First-principles data

Compound & Space group & Case & Method & Remark & Result \\
\hline
Sr$_{2}$ZrSnO$_{6}$ (010) & P2$_{1}$/c & 8.7 Å thick layer & r2SCAN+D3(BJ)-ATM & - & computed minimum direct band gap 3.090 eV \\
scheelite-type SrMoO$_{4}$ & I4$_{1}$/a & hydrogen-on-oxygen substitution (H$_\text{O}$), 12.5% H-doped & HSE06 hybrid DFT & doubtful: differences from other cells or methods may come from unequal k-meshes, smearings or other settings & maximum local spin moment 0.467 μ_B \\
ordered Mg$_{0.5}$Hg$_{0.5}$Te (11$\bar{2}$0) & P3m1 & 6.9 Å thick layer & TM & - & surface energy σ 0.27 J m⁻² \\
Ti$_{2}$TaNi (110) & P4/mmm & 8.4 Å thick layer & WC & - & density of states N(E) averaged over approximately E$_{F}$ ± 0.2 eV 1.296 states/eV per atom \\
ScFe4Ga & F-43m & Nb substituting for Sc, 1 in 4 & HSE06 hybrid DFT & doubtful & total spin magnetic moment of the cell 40.58 μ_B \\
L12 Ni3Ge & Pm-3m & Co substituting for Ge, 1 in 8 & BEEF-vdW & - & density of states N(E) averaged over approximately E$_{F}$ ± 0.4 eV 0.857 states/eV per atom; spin polarization P close to the Fermi level -27.28 %; total spin magnetic moment of the cell 5.425 μ_B; maximum local spin moment 1.968 μ_B \\
Ga5As3Sb2 & Cm & - & r2SCAN meta-GGA & - & unit cell dimension a 7.159 angstrom; lattice constant b 20.72 angstrom; cell length c 4.146 angstrom \\
HfPd$_{3}$Al$_{2}$ & P$\bar{3}$m1 & - & SevenNet-0 (machine-learned potential) & - & lowest ω$_{opt}$(Γ) (< 0 if imaginary) 43.50 cm-1 \\
NiSbAs & Pmn2$_{1}$ & neutral antisite antimony on the nickel sublattice (Sb$_\text{Ni}$), 24-atom supercell, referenced to the pure elements & DFT (PBEsol) & - & defect formation energy 2.37 eV \\
Cs4RuO4 & I4/m & - & HSE06 hybrid DFT & not the ground state & computed largest energy gap near the Fermi level 1.938 eV; computed HOMO-LUMO energy gap ΔE$_{HL}$ 1.938 eV; maximum local spin moment 1.185 μ_B \\
Ca$_{4}$PdIn (001) & C2/c & 11.2 Å thick layer & vdW-DF2 & doubtful: it includes the strain energy of another functional's geometry & surface energy σ 0.68 J m⁻² \\
YAg2Al2 & P4/nmm & - & N12 & - & computed energy gap 0.00 eV \\
PtNi5Sn2 & I4/mmm & Pb substituting for Sn, 1 in 8 & r2SCAN meta-GGA & - & substitution energy 1.23 eV \\
Mg$_{2}$Cd$_{4}$Se$_{3}$Te$_{3}$ & Cm & antimony-on-magnesium substitution (Sb$_\text{Mg}$) (next to 3 Se and 1 Te), site fraction 1/6 & DFT-LDA & doubtful: it includes the strain energy of another functional's geometry & substitution energy 3.43 eV \\
Pd3Au12In & P4/mmm & neutral Pd vacancy (site 1 of 2), 32-atom cell, from the pure elements & r2SCAN+SOC & doubtful: it includes the strain energy of another functional's geometry & defect formation energy 0.87 eV \\
EuCoRuSi$_{2}$ & I$\bar{4}$m2 & - & SevenNet-l3i5 (machine-learned potential) & - & bulk modulus B$_{0}$ 106 GPa \\